Simulation summary

With r2SCAN+rVV10, we obtain for P<sub>2</sub>S<sub>6</sub>Ti (Fdd2, #43) a m<sub>e</sub>*[001] of 2.2 m₀, an electron effective mass m<sub>e</sub>* along the b direction of 8.6 m₀ and a conduction-band effective mass along a of 11 m₀. Calculations on CeCs<sub>3</sub>La<sub>2</sub>S<sub>6</sub> (C2/m, #12) with r2SCAN+rVV10 yield an electron effective mass m<sub>e</sub>* at 2° from the (001) normal of 0.64 m₀ and an electron effective mass perpendicular to that direction of 0.62 m₀. Calculations on GeO<sub>4</sub>V (I4<sub>1</sub>md, #109) with r2SCAN+U yield a m<sub>e</sub>* (∥ ab) of 3.5 m₀ and a m<sub>e</sub>*[001] of 5.8 m₀. With r²SCAN, we obtain for α-zinc phosphate an electron effective mass in a direction tilted 5 degrees from the a axis of 0.44 m₀, an electron effective mass m<sub>e</sub>* along the b direction of 0.45 m₀ and an electron effective mass m<sub>e</sub>* at 5° from the (001) normal of 0.49 m₀. With r2SCAN+rVV10, we obtain for C<sub>13</sub>H<sub>20</sub>O<sub>7</sub> (P2<sub>1</sub>, #4) an electron effective mass m<sub>e</sub>* along the b direction of 8.4 m₀ and an electron effective mass m<sub>e</sub>* at 5° from the (001) normal of 13 m₀. With r2SCAN+rVV10, we obtain for Br<sub>6</sub>MgTlY (P-31c, #163) a m<sub>e</sub>* (∥ ab) of 1.2 m₀ and a m<sub>e</sub>*[001] of 2.2 m₀. With r2SCAN+U, we obtain for AlCoMnO<sub>4</sub> (P4<sub>1</sub>22, #91) a m<sub>e</sub>* (∥ ab) of 0.88 m₀ and a m<sub>e</sub>*[001] of 14 m₀. Calculations on NpB12H12 (P1) with r²SCAN yield an electron effective mass m<sub>e</sub>* at 15° from the (001) normal of 21 m₀ and an electron effective mass at 17° from the normal to the ac plane of 36 m₀. Calculations on lithium metaborate (I-42d, #122) with r²SCAN yield a m<sub>e</sub>* (∥ ab) of 0.58 m₀ and a m<sub>e</sub>*[001] of 0.47 m₀. Calculations on Bi<sub>3</sub>O<sub>12</sub>SbW<sub>2</sub> (P1, #1) with r²SCAN yield an electron effective mass m<sub>e</sub>* (7° off the b-axis) of 0.73 m₀, a m<sub>e</sub>* (7° from a*) of 2.4 m₀ and an effective electron mass along c* of 17 m₀. Calculations on Rb<sub>2</sub>S<sub>3</sub>Zr (Cmcm, #63) with r2SCAN+rVV10 yield a m<sub>e</sub>*[001] of 0.32 m₀, a conduction-band effective mass along a of 2.5 m₀ and an electron effective mass m<sub>e</sub>* along the b direction of 5.7 m₀. Calculations on ClH<sub>3</sub>O<sub>4</sub>S (Pnma, #62) with r2SCAN+rVV10 yield a m<sub>e</sub>*[001] of 1.1 m₀, an electron effective mass m<sub>e</sub>* along the b direction of 1.9 m₀ and a conduction-band effective mass along a of 2.8 m₀. Calculations on FeNiSb<sub>2</sub>Zr<sub>2</sub> (I-42d, #122) with r²SCAN yield a m<sub>e</sub>* (∥ ab) of 0.85 m₀ and a m<sub>e</sub>*[001] of 1.4 m₀. Calculations on C<sub>4</sub>H<sub>12</sub>Cl<sub>2</sub>PdS<sub>2</sub> (P2<sub>1</sub>/c, #14) with r2SCAN+rVV10 yield a m<sub>e</sub>* (10° from a*) of 0.88 m₀, an electron effective mass in a direction tilted 10 degrees from the c axis of 4.6 m₀ and an electron effective mass m<sub>e</sub>* along the b direction of 11 m₀. With r2SCAN+rVV10, we obtain for AgKPm<sub>2</sub>S<sub>4</sub> (Cmcm, #63) a conduction-band effective mass along a of 0.35 m₀, an electron effective mass m<sub>e</sub>* along the b direction of 1.0 m₀ and a m<sub>e</sub>*[001] of 8.1 m₀. With r2SCAN+rVV10, we obtain for FeRbS<sub>2</sub> (Immm, #71) a conduction-band effective mass along a of 2.9 m₀, an electron effective mass m<sub>e</sub>* along the b direction of 12 m₀ and a m<sub>e</sub>*[001] of 48 m₀.